Calculated properties

crystal	space group	case	method	remark	result
ZnO	-	pair made of a Cu substitutional on Zn and a Sn substitutional on Zn (CuZn–SnZn), charge +2, spin 1/2, about C1 symmetry, nucleus: O with 1 Cu at 1.91 Å and 3 Zn at 1.97 to 2.00 Å, 1.91 Å from the atom with the most spin	r2SCAN on HSE06 geometries	-	eQV_zz/h at the ¹⁷O nucleus -2.38 MHz; N↑ − N↓ in the atom's Voronoi cell 0.117 electrons
α-quartz SiO2	P3221	Ir on Si's site, charge -1, spin 1, about C2 symmetry, nucleus: O with 1 Si at 1.60 Å and 1 Ir at 1.94 Å, 1.94 Å from the atom with the most spin, mean of 2 alike	HSE06	the sign means little, as η is near 1	eQV_zz/h at the ¹⁷O nucleus 4.75 MHz; nuclear quadrupole coupling asymmetry η 0.98
theta-Al2O3	-	pair made of a Hf substitutional on Al and an O vacancy (HfAl–VO), charge 0, spin 1/2, on the Al site with 6 O at a mean 1.93 Å and the O site with 3 Al at a mean 1.79 Å, about Cs symmetry, nucleus: O with 2 Al at 1.75 to 1.89 Å and 1 Hf at 2.07 Å, 2.07 Å from the atom with the most spin, mean of 2 alike	HSE06	the sign means little, as η is near 1	eQV_zz/h at the ¹⁷O nucleus -2.35 MHz; nuclear quadrupole coupling asymmetry η 0.92
ZnGaInO4	P2/m, no. 10	pair made of a N substitutional on O and a N substitutional on O (NO–NO), Ga and Zn ordered in rows, charge -1, spin 1/2, on the O site with 2 Ga and 2 Zn at a mean 2.03 Å and the O site with 2 Ga and 2 Zn at a mean 2.03 Å, about C1 symmetry, nucleus: O with 2 Ga at 1.87 to 2.19 Å and 2 Zn at 1.97 Å, 2.77 Å from the atom with the most spin	PBEsol on HSE06 geometries	the sign means little, as η is near 1	eQV_zz/h at the ¹⁷O nucleus -2.67 MHz